Task: estimate the DFT-r2SCAN result for V3Mo (Fm-3m).
Answer: modulus of rigidity (G) 35 GPa and elastic modulus (E) 99 GPa

Q: What does DFT-HSE06 give for Na₂Sr₃P₄ (#14)?
A: The computed band-gap energy is 1.57 eV.

Task: estimate the G₀W₀@r²SCAN result for chalcopyrite LiGaTe2 (I-42d).
Answer: computed Eg,dir − Eg (G0W0, no excitonic effects) 0.00 eV

Task: estimate the isotropic Eliashberg theory in r²SCAN result for AgSe₂ (#58).
Answer: superconducting Tc within the isotropic approximation to Eliashberg theory 1.1 K

Task: estimate the DFT-r2SCAN result for Na₆SrBr₈ (#225).
Answer: formation energy per atom -1.91 eV per atom

Task: estimate the DFT-r2SCAN result for the (001) surface of TbTiO3F (C2/m).
Answer: surface energy per unit area 0.69 J m-2

Task: estimate the Meep, on PBEsol result for In₄SbS₈ (#8) (gap: HSE06, wavelength: 193, period: 100, width: 30, height: 150).
Answer: wire-grid polarisation extinction ratio for 193 nm light 24.5 dB and pass-axis transmittance of the wire grid at 193 nm 28 %

Task: estimate the G₀W₀@r²SCAN result for Zn₈Se₇S (#216).
Answer: onset energy of fast electron-initiated impact ionization (G0W0) 8.03 eV, computed G₀W₀ bandgap Eg entering the impact ionisation rates 2.66 eV, G0W0 onset energy for rapid impact ionization by hot holes 12.6 eV and G0W0 electron lifetime at 15 eV above the CBM 0.68 fs

Task: estimate the DFT-r2SCAN result for tetragonal Mn₂Sb (#129) (remark: the magnetic order is undecided).
Answer: maximum local moment m_max 4.24 Bohr magnetons, magnetization 0.18 T, magnitude of the spin polarization at the Fermi level 52 % and magnetic energy difference ΔE = E_other − EFM (lowest-energy other order) -70 meV per magnetic atom
When it is measured, the ordered moment is 3.9 μB (Cu2Sb type, for Mn, Mn2 site, antiparallel to Mn1) and the saturation magnetisation is 0.29 T (293 K).

Task: estimate the r²SCAN, quasi-harmonic to first order result for YNi5Ge3 (Pnma).
Answer: r²SCAN orientation-averaged coefficient of linear thermal expansion at 300 K 11.5 10⁻⁶/K, r2SCAN average linear TEC in the range 300–1000 K 12.2 10⁻⁶/K, r2SCAN Grüneisen parameter γ at 300 K 1.88 and r2SCAN thermal pressure coefficient at 300 K 5.36 MPa/K

Task: estimate the HSE06+D3 result for InGaSeS2 (Cmc21) (remark: relaxed again to a b axis 10% shorter than its try's).
Answer: maximum phonon frequency ω_max at Γ (HSE06, no NAC) 400 1/cm, fraction of the total IR intensity in the strongest line (HSE06) 18 %, IR intensity of the strongest mode (HSE06) 306 km/mol per formula unit and HSE06 total integrated infrared absorption intensity per unit volume 14.91 km/mol per Å³

Q: What does DFT-r2SCAN give for HoNiC₂ (#38)?
A: The bulk modulus is 174 GPa.

Task: estimate the harmonic phonons (r²SCAN, with PBEsol+U's Born charges) result for BaCu₃O₄ (#65).
Answer: ZPVE (r²SCAN) 52.8 meV/atom, highest frequency in the r²SCAN phonon dispersion 614 1/cm, r2SCAN minimum phonon frequency ω_min over cell-doubling modes (< 0 if imaginary) 32 1/cm, edge wavenumber ratio ν_high/ν_low for the first gap in the r2SCAN lattice vibration spectrum (1 in the absence of a gap) 1.11 and r2SCAN harmonic volumetric specific heat at 298 K 2.301 MJ/(m³·K)

Q: What does MPB, on r²SCAN with the gap of HSE06 give for Cu₂MgGeSe₄ (#82)?
A: The minimum waveguide pitch (two guides, λ = 1550 nm) is 1230 nm.

Q: What does DFT-HSE06 give for Sr₅CaO₆ (#12)?
A: The formation energy per atom is -2.79 eV per atom.

Q: What does DFT-r2SCAN give for α-B₂O₃ (011̄1) (#152)?
A: The ionisation energy is 8.48 eV.

Q: What does DFT-r2SCAN give for PaPb₃ (211) (#221)?
A: The E_vac − EF is 3.80 eV.

Q: What does an optimally tuned hybrid (PBE-based) give for CuZn₂GaS₄ (#121)?
A: The tuned amount of Fock exchange in the short range is 29.4 % and the mean-square spread of the Wannier orbital chosen for optimal tuning is 2.10 Å².

Task: estimate the r²SCAN0, of the electrons alone, at long wavelengths result for NaCaP (#216).
Answer: linear birefringence 0.000 and refractive index n 2.228

Q: What does DFT-r2SCAN give for LaSeI (#166)?
A: The density is 4.86 g/cm^3, the formation energy with respect to competing phases is 5 meV/atom and the E_coh per atom is 4.66 eV per atom.

Q: What does r²SCAN+rVV10 give for Pd₃Te₂ (110) (#63)?
A: The surface energy per unit area is 0.75 J m-2.

Task: estimate the r²SCAN+rVV10 result for Sc₃Si₅ (#189).
Answer: total magnetic moment per atom 0.00 μB per atom

Task: estimate the DFT-r2SCAN result for Tb₃Au₃Ga₈ (123) (#71).
Answer: E_vac − EF 4.23 eV

Q: What does HSE06+D3 give for InGa₂Sb₃ (#9)?
A: The computed band-gap energy is 0.89 eV.

Q: What does DFT-r2SCAN give for Sc₃Co₂ZnIn₃ (#189)?
A: The formation energy per atom is -0.34 eV per atom.

Q: What does DFT-r2SCAN give for Co4H (P-3m1)?
A: The volume is 8.9 Å3/atom.

Q: What does DFT-r2SCAN give for NaInCl3 (R3)?
A: The volume is 27.4 Å3/atom.

Q: What does DD-r²SCANH with spin-orbit coupling give for Mg₃Hg₂Se₅ (#5)?
A: The computed band-gap energy is 2.30 eV.

Task: estimate the Boltzmann equation in r²SCAN result for LaGaOSe₂ (#29).
Answer: coherence fraction κC/(κP + κC) at 300 K from r2SCAN BTE calculations 4.23 %, κph anisotropy ratio (max/min, 300 K, r2SCAN-BTE) 2.54, lattice thermal conductivity along the least conductive direction at 300 K (r2SCAN) 2.06 W m-1 K-1, ⟨Γ/ω⟩ (phonon BTE, r2SCAN, 300 K) 1.58 % and average lattice thermal conductivity at 300 K from the Boltzmann transport equation with r2SCAN 3.93 W m-1 K-1

Task: estimate the r²SCAN+U result for Cu₂O₃ (#167).
Answer: total magnetic moment per atom 0.00 μB per atom

Task: estimate the DFT-r2SCAN result for CaAu₄Cd₂ (#139).
Answer: volume 20.3 Å3/atom

Task: estimate the DFT-r2SCAN result for Ba₂SrUO₆ (#14).
Answer: density 6.63 g/cm^3, formation energy with respect to competing phases -31 meV/atom and E_coh per atom 6.18 eV per atom